Calculated properties

tetragonal Co2FeRh [I4/mmm] | BLYP (remark: doubtful: it includes the strain energy of another functional's geometry) | energy relative to the I-4m2 structure 2.03 meV/atom